First-principles data

Q: What does r²SCAN give for the (001) surface plane of tetragonal Sc₂NiAl₄Ge₂ (#139) (9.3 Å thick)?
A: The density of states within about 0.2 eV of the Fermi level is 0.566 states/eV per atom.

Q: What does r²SCAN give for the (100) surface plane of tetragonal BaZnAl₃ (#119) (13.4 Å thick)?
A: The surface energy is 0.9 J/m².